Calculated properties

We ran r²SCAN on Sb at the coincidence-site-lattice (CSL) interface of Cu(111) and trigonal Ta2N(0001) with Ta termination (lowest-energy site, one solute atom per 0.72 nm², 13:9 surface unit cell match, twist angle 13.9°, Ta2N strain -1.2% and -1.2%) (remark: an idealized interface, with no sites tried inside the Ta2N) and found that its d_min(Sb-Cu) at the Sb solute is 2.61 Å, its Bader charge of the antimony solute is 0.05 e and its Voronoi polyhedral volume of the Sb solute atom is 13.0 Å3.